The reaction Ru(tmm)(CO)3 → C7H5O3Ru* + H* (by C-H scission, on the surface's metal atoms; Ru(tmm)(CO)3 = tricarbonyl(trimethylenemethane)ruthenium) on W(110), with half a layer of O in threefold hollows (2×1) (1.13 nm² cell) was studied in rev-vdW-DF2//r2SCAN+rVV10 (remark: not checked against measurements), where its ΔE_r for forming the adsorbed products from the non-interacting reactants equals -0.86 eV.
Within optB88-vdW//r2SCAN+rVV10, the reaction HfCl4 → HfCl3* + Cl* at a full inhibitor layer of bis(dimethylamino)dimethylsilane (bound by SiMe2(NMe2)2 + H* → SiC4H12N* + C2H7N; 1.4 per nm²), less one molecule per cell, on Cu2O(100) with 5.6 bridging OH/nm² (model of native copper oxide) (1.43 nm² supercell) (remark: not checked against measurements; in the adsorbed product the ligand only bridges to the surface) is found to have a ΔE_r for forming the adsorbed products from the non-interacting reactants of -1.70 eV.
Within r2SCAN+rVV10, the reaction [C5H14NSi]* + CoCp(CO)2 → C5H5* + [C5H14NSi]Co(CO)2* (CoCp(CO)2 = dicarbonyl(cyclopentadienyl)cobalt) at a full inhibitor layer of (dimethylamino)trimethylsilane (bound by SiMe3(NMe2) → SiC5H14N* + ½ H2; 2.0 per nm²) on bare Co(0001) (1.47 nm² cell) (remark: not checked against measurements) is found to have a ΔE_r for forming the adsorbed products from the non-interacting reactants of -1.06 eV.
The reaction Ru(EtCp)2 → Ru(EtCp)* + EtCp* (Ru(EtCp)2 = bis(ethylcyclopentadienyl)ruthenium) on (2×1) oxygen-covered Mo(110) surface (½ ML in threefold sites) (1.12 nm² supercell) was studied in rev-vdW-DF2//r2SCAN+rVV10 (remark: not checked against measurements), where its ΔE_rxn (separated reactants → adsorbed products, surface annealed) equals -0.53 eV.
The reaction O-[C3H9Si]* + Ta(NtBu)(NMe2)3 → O-Ta(NtBu)(NMe2)2* + [C3H9Si]NMe2 (Ta(NtBu)(NMe2)3 = (tert-butylimido)tris(dimethylamido)tantalum) at a full inhibitor layer of (dimethylamino)trimethylsilane (bound by SiMe3(NMe2) + H* → SiC3H9* + C2H7N; 2.8 per nm²), less one molecule per cell, on amorphous SiO2 with 4.1×10¹⁴ OH/cm² (1.45 nm² supercell) was studied in HSE06-D3(BJ)//r2SCAN+rVV10 (remark: not checked against measurements; one patch of a glass that a learned potential made; the slab has a lower form), where its ΔE_r for forming the adsorbed products from the non-interacting reactants equals 0.72 eV and its reaction energy from the separated reactants to the separated products equals 0.16 eV.
The reaction Ge-H* + MoO2Cl2 → Ge-(MoO2Cl2·H)* on Si0.5Ge0.5(100)-(2×1), with one H on each dimer atom (1.22 nm² cell) was studied in r2SCAN+rVV10 (remark: not checked against measurements; one random arrangement of the alloy), where its ΔE_r for forming the adsorbed products from the non-interacting reactants equals -0.15 eV.
Within optB88-vdW//r2SCAN+rVV10, the reaction MoCl5 → MoCl4* + Cl* on hydroxylated monoclinic HfO2(-111) slab with a terminal OH density of 2.3 nm⁻² and a bridging OH density of 2.3 nm⁻² (1.31 nm² supercell) (remark: not checked against measurements; other bonds change too) is found to have a ΔE_r for forming the adsorbed products from the non-interacting reactants of -3.37 eV.
Within HSE06-D3(BJ)//r2SCAN+rVV10, the reaction O-H* + Ru(dmbd)(CO)3 → O-Ru(CO)3(dmbd·H)* (Ru(dmbd)(CO)3 = tricarbonyl(2,3-dimethylbutadiene)ruthenium) on Si(100)-(2×1), with one OH and one H on each dimer, and every OH on the same side of the row (1.18 nm² cell) (remark: not checked against measurements) is found to have a ΔE_r for forming the adsorbed products from the non-interacting reactants of -0.38 eV.
Within HSE06-D3(BJ)//r2SCAN+rVV10, the reaction [C4H9O3P]* + Ru(tmm)(CO)3 → [C4H9O3P]Ru(tmm)(CO)2* + CO (Ru(tmm)(CO)3 = tricarbonyl(trimethylenemethane)ruthenium) at a full inhibitor layer of butylphosphonic acid (bound by BuPO3H2 → PC4H10O3* + H*; 2.8 per nm²), less one molecule per cell, on wurtzite CoO(0001) with 5.7 bridging OH per nm² (a model of cobalt's native oxide) (1.40 nm² cell) (remark: not checked against measurements) is found to have a ΔE_r for forming the adsorbed products from the non-interacting reactants of 0.54 eV and a reaction energy from the separated reactants to the separated products of 0.65 eV.
Within rev-vdW-DF2//r2SCAN+rVV10, the reaction SiMe2(nOct)(NMe2) → C12H28NSi* + H* (by C-H scission, on the surface's metal atoms; SiMe2(nOct)(NMe2) = (dimethylamino)dimethyl(octyl)silane) on bare TiN(100) (1.78 nm² cell) (remark: not checked against measurements) is found to have a ΔE_r for forming the adsorbed products from the non-interacting reactants of -0.63 eV.
Within rev-vdW-DF2//r2SCAN+rVV10, the reaction O-H* + WOCl4 → O-WOCl3* + HCl at a full inhibitor layer of aniline (bound by aniline + OH* → C6H6N* + H2O; 4.5 per nm²), less one molecule per cell, on amorphous Al2O3 with 7.2×10¹⁴ OH/cm² (1.11 nm² supercell) (remark: not checked against measurements; one patch of a glass that a learned potential made; the slab has a lower form) is found to have a reaction energy from the separated reactants to the separated products of 1.03 eV.
The reaction [C6H5S]* + HfCp(NMe2)3 → NMe2* + [C6H5S]Hf(C5H5)(NMe2)2* (HfCp(NMe2)3 = (cyclopentadienyl)tris(dimethylamido)hafnium) at a full inhibitor layer of benzenethiol (bound by PhSH → C6H5S* + ½ H2; 1.9 per nm²) on Ru (0001), bare (1.57 nm² supercell) was studied in rev-vdW-DF2//r2SCAN+rVV10 (remark: not checked against measurements), where its ΔE_r for forming the adsorbed products from the non-interacting reactants equals 0.31 eV.